First-principles data

formula	method	remark	result
tetragonal CuGaSe$_{2}$(110) covered by cubic CsH(110)	r2SCAN+rVV10	-	work of separation 1.03 J/m2; minimum atom–atom distance between film and substrate 1.58 Å; interfacial dipole -2.27 eV
hexagonal Mg(0001) covered by hexagonal Nb$_{4}$AlC$_{3}$(0001)	r2SCAN+rVV10	-	work of separation 3.17 J/m2; minimum atom–atom distance between film and substrate 3.06 Å; contact potential difference Φ(Nb$_{4}$AlC$_{3}$) − Φ(Mg) 0.719 eV
TiSi$_{2}$(010) (Cmcm) covered by fcc Pt(100)	r2SCAN+rVV10	-	work of separation 5.13 J/m2; minimum atom–atom distance between film and substrate 2.34 Å; contact potential difference Φ(Pt) − Φ(TiSi$_{2}$) 1.53 eV
film of Pd(111) on LaScO$_{3}$(001)	r2SCAN+rVV10	this method failed a lab check: a work of adhesion's change between two substrates	work of separation 1.50 J/m2; interfacial work of adhesion (bounded above by 2γ of the metal) 1.50 J/m2; wetting angle 102 degrees
PbFCl-type BaHCl(001) covered by body-centered tetragonal In(001)	r2SCAN+rVV10	this method failed a lab check: work of separation	work of separation 0.269 J/m2
tetragonal TaO$_{2}$(100) covered by TaN(11$\bar{2}$0) (P$\bar{6}$m2)	r2SCAN+rVV10	-	work of separation 4.98 J/m2; minimum atom–atom distance between film and substrate 2.11 Å; contact potential difference Φ(TaN) − Φ(TaO$_{2}$) 0.293 eV
cubic GaAs(110) covered by hexagonal WSe$_{2}$(0001)	r2SCAN+rVV10	-	work of separation 0.263 J/m2; minimum atom–atom distance between film and substrate 3.53 Å; interfacial dipole -0.0140 eV
F-43m HoAuSn(110) on F-43m ScPtSb(110)	r2SCAN+rVV10	-	work of separation 3.14 J/m2; minimum atom–atom distance between film and substrate 2.76 Å; interfacial dipole 0.00382 eV
hexagonal Pm(0001) covered by cubic Ta$_{3}$Al$_{2}$C(110)	r2SCAN+rVV10	-	work of separation 3.19 J/m2; minimum atom–atom distance between film and substrate 2.47 Å; contact potential difference Φ(Ta$_{3}$Al$_{2}$C) − Φ(Pm) 1.00 eV
trigonal HfTe$_{2}$(0001) covered by hexagonal Hf(10$\bar{1}$0)	r2SCAN+rVV10	-	work of separation 1.57 J/m2; minimum atom–atom distance between film and substrate 2.78 Å; contact potential difference Φ(Hf) − Φ(HfTe$_{2}$) -0.968 eV
tetragonal CuInS$_{2}$(110) covered by cubic Mg$_{2}$Sn(110)	r2SCAN+rVV10	-	work of separation 1.05 J/m2; minimum atom–atom distance between film and substrate 2.35 Å; interfacial dipole -0.974 eV
P63/mmc CrSb(10-10) on P63/mmc Nb2GaC(0001)	r2SCAN+rVV10	-	work of separation 3.04 J/m2; minimum atom–atom distance between film and substrate 2.77 Å; contact potential difference Φ(CrSb) − Φ(Nb$_{2}$GaC) 0.245 eV
zinc-blende ZnTe(110) covered by zircon-type ZrSiO$_{4}$(100)	r2SCAN+rVV10	-	work of separation 0.725 J/m2; minimum atom–atom distance between film and substrate 2.04 Å; interfacial dipole -0.189 eV
I41/amd Sn(100) on P-3m1 PtSe2(0001)	r2SCAN+rVV10	-	work of separation 0.554 J/m2; minimum atom–atom distance between film and substrate 3.08 Å; contact potential difference Φ(Sn) − Φ(PtSe$_{2}$) -0.836 eV
I4/mmm TiH2(101) on P4/mcc NbTe4(110), fit 3	r2SCAN+rVV10	-	work of separation 0.774 J/m2; minimum atom–atom distance between film and substrate 2.42 Å; contact potential difference Φ(TiH$_{2}$) − Φ(NbTe$_{4}$) 0.108 eV
I4/mmm Cs2HgO2(001) on Pmc21 AlGaN2(010) [wurtzite (10-10)]	r2SCAN+rVV10	-	work of separation 0.284 J/m2; minimum atom–atom distance between film and substrate 3.43 Å; interfacial dipole -0.706 eV
tetragonal RbAgO(110) covered by fcc Cu(111)	r2SCAN+rVV10	this method failed a lab check: work of separation	work of separation 0.689 J/m2
P63/mmc Re(0001) on R-3m RbHoSe2(0001)	r2SCAN+rVV10	this method failed a lab check: work of separation	work of separation 0.439 J/m2
Fm-3m Al(111) on Cm B4C(010), fit 2	r2SCAN+rVV10	this method failed a lab check: work of separation	work of separation 3.34 J/m2
orthorhombic Ca$_{2}$Ga$_{2}$O$_{5}$(110) covered by hexagonal Ta$_{4}$AlC$_{3}$(0001)	r2SCAN+rVV10	this method failed a lab check: work of separation	work of separation 1.80 J/m2
Fm-3m PbSe(111) on P41212 TeO2(110)	r2SCAN+rVV10	-	work of separation 0.746 J/m2; minimum atom–atom distance between film and substrate 2.30 Å; interfacial dipole 0.286 eV
monoclinic TaON(100) covered by tetragonal SrCu$_{2}$O$_{2}$(100)	r2SCAN+rVV10	-	work of separation 0.965 J/m2; minimum atom–atom distance between film and substrate 1.90 Å; interfacial dipole -1.35 eV
film of Cd(0001) on Al-terminated Ti$_{2}$AlN(0001)	r2SCAN+rVV10	-	work of separation 1.30 J/m2; interfacial work of adhesion (bounded above by 2γ of the metal) 0.919 J/m2; wetting angle 0 degrees; interface spacing 2.58 Å
hexagonal Hf(10$\bar{1}$1) covered by NaCl-type NdSb(100), fit 4	r2SCAN+rVV10	-	work of separation 2.08 J/m2; minimum atom–atom distance between film and substrate 2.88 Å; contact potential difference Φ(NdSb) − Φ(Hf) -0.0486 eV
Im-3m Li(110) on Pnma Ru2Si(010)	r2SCAN+rVV10	-	work of separation 2.27 J/m2; minimum atom–atom distance between film and substrate 2.56 Å; contact potential difference Φ(Li) − Φ(Ru$_{2}$Si) -1.62 eV
Fm-3m Rh(100) on Fm-3m YSb(100)	r2SCAN+rVV10	-	work of separation 3.16 J/m2; minimum atom–atom distance between film and substrate 2.56 Å; contact potential difference Φ(Rh) − Φ(YSb) 1.08 eV
rhombohedral AgInO$_{2}$(01$\bar{1}$2) covered by cubic YPt$_{3}$(100)	r2SCAN+rVV10	this method failed a lab check: work of separation	work of separation 1.99 J/m2
P63/m Nb3Te4(11-20) on P21/c MoO2(10-1)	r2SCAN+rVV10	-	work of separation 0.871 J/m2; minimum atom–atom distance between film and substrate 1.88 Å; contact potential difference Φ(Nb$_{3}$Te$_{4}$) − Φ(MoO$_{2}$) -0.178 eV
film of Mo(110) on tetragonal zirconia-type HfO$_{2}$(001)	r2SCAN+rVV10	this method failed a lab check: a work of adhesion's change between two substrates	work of separation 2.12 J/m2; interfacial work of adhesion (bounded above by 2γ of the metal) 2.12 J/m2; wetting angle 112 degrees
rhombohedral BaTiF$_{6}$(01$\bar{1}$2) covered by hexagonal ZrB$_{2}$(10$\bar{1}$1)	r2SCAN+rVV10	this method failed a lab check: work of separation	work of separation 0.714 J/m2
hexagonal SrAg$_{5}$(10$\bar{1}$0) covered by orthorhombic Cr$_{3}$C$_{2}$(001)	r2SCAN+rVV10	-	work of separation 2.41 J/m2; minimum atom–atom distance between film and substrate 2.43 Å; contact potential difference Φ(Cr$_{3}$C$_{2}$) − Φ(SrAg$_{5}$) 0.508 eV
rhombohedral MoS$_{2}$(0001) covered by hexagonal Ru(0001)	r2SCAN+rVV10	this method failed a lab check: work of separation	work of separation 1.66 J/m2